First-principles data

With r²SCAN, we obtain for Mg$_4$In$_5$ in I4/mmm a Fermi-level density of states of 0.33 per eV per atom.
Calculations on KAgPuBr$_5$ in C2/c with r²SCAN+U yield a net spin moment of 0.62 Bohr magnetons per atom.
Calculations on LaIrSn in Pnma with r²SCAN yield an unscreened plasma frequency of 2.86 eV, an rms band velocity at the Fermi level of 3.58 ×10⁵ m/s, a λ × ρ$_0$ of 25.6 ×10⁻¹⁶ Ω m², a lowest Drude plasma frequency of 2.58 eV, a largest intraband plasma frequency of 3.14 eV and a ρ × λ (best axis) of 23.1 ×10⁻¹⁶ Ω m².
Calculations on the 119Sn Mössbauer effect in Mg$_3$ZnSn$_3$ in Cmmm with r²SCAN yield a mean isomer shift δ with respect to CaSnO$_3$ or SnO$_2$ of 2.36 mm/s.
Calculations on K$_4$BaU$_3$O$_{12}$ in Im$\bar{3}$m with HSE06 yield a calculated bandgap of 3.91 eV.
Calculations on Rh$_2$Ga in Pnma with r²SCAN yield an electric field gradient V$_{zz}$ at Ga of 4.03 ×10²¹ V/m², an EFG asymmetry parameter η at the Ga site of 0.24, an unsigned quadrupole coupling constant (QCC) of Ga of 16.7 MHz and a highest-frequency Ga NQR line of 8.42 MHz.
With r²SCAN, we obtain for WNi$_4$Ru in Cmmm a DOS at E$_F$ with SOC of 0.94 per eV per atom and a cohesive energy including spin-orbit coupling of 5.31 eV atom⁻¹.
Calculations on K$_3$Na$_4$Si$_3$(BF$_4$)F$_{18}$ in Imm2 with r²SCAN yield an electron band mass of 0.60 m0.
Calculations on Mg$_2$Ni$_5$B$_2$As in P4/mbm with r²SCAN yield a 3d-projected local density of states at the Fermi level per eV per nickel atom of 0.54, a 2p-projected local density of states at the Fermi level per eV per boron atom of 0.39, a 4s-projected local density of states at the Fermi level per eV per arsenic atom of 0.047 and a 4p-projected local density of states at the Fermi level per eV per arsenic atom of 0.28.
Calculations on YTaRu$_2$ in Fm$\bar{3}$m with r²SCAN yield a nearest-neighbour bond length d(Ta–Ru) of 2.82 Å and a nearest-neighbour bond length d(Y–Ru) of 2.82 Å.
With r²SCAN, we obtain for Hf$_5$Mn$_4$Fe in P4/mmm a mean atomic volume of 16.9 A^3/atom.
With HSE06, we obtain for GdYO$_2$Te in I4mm a calculated direct band gap of 2.19 eV and a calculated electronic band gap E$_g$ with SOC included of 1.79 eV.